Formula; Symmetry; Theory; Remark; Result
PdYLa; #14; r2SCAN meta-GGA; -; "unscreened intraband plasma energy 1.94 eV; minimum Drude plasma frequency over polarization directions 1.65 eV; energy of the lowest plasmon mode 10.80 eV; localised surface plasmon Q factor (−ε1/ε2) for 633 nm light 0.51; percentage of solar radiation absorbed by an opaque slab 39 %; visible light transmission (VLT) through a 10 nm film 33 %"
Ga4Au4Mg3; #71; r2SCAN meta-GGA; -; "nearest-neighbour bond length d(Au–Ga) 2.54 Å; nearest-neighbour bond length d(Mg–Au) 2.85 Å"
InCdRbBr6; #149; r2SCAN + spin-orbit coupling; -; "valence-band spin splitting 0.00 meV; CB spin splitting 0.00 meV"
Ga2BaGe2O8; #15; r2SCAN meta-GGA; -; "electron effective mass mn* (density of states) 0.41 mₑ; conduction band effective density of states Nc at 300 K 6.7e+18 per cm³; energy of the next conduction band above the lowest one 1.51 eV; hole mass 28 mₑ; m*_DOS,h 18 mₑ; valence band effective density of states Nv at 300 K 1.9e+21 per cm³"
BiY4As2Te; #10; r2SCAN+rVV10; -; "real part of the relative permittivity at 633 nm 8.7; imaginary part of the dielectric function at 633 nm 7.9"
Sc6BiO12; #148; HSE06 hybrid DFT; -; max abs(m) in O atomic spheres 0.12 μ_B
Rb2SeCl6; #225; r2SCAN+rVV10; -; "linear pressure coefficient of Eg -108 meV/GPa; calculated bandgap volume deformation potential αV 2.04 eV; calculated logarithmic volume derivative of the minimum direct bandgap 1.19 eV; B 19.0 GPa"
RhNi3Sc2Si4; #115; r2SCAN meta-GGA; metallic, and in good metals electrons carry most of the heat; "B/G ratio 2.21; longitudinal sound velocity 6.86 km/s; shear-wave speed cs 3.64 km/s; average speed of sound 4.07 km/s; θD 503 K; κL,min 1.4 W m⁻¹ K⁻¹"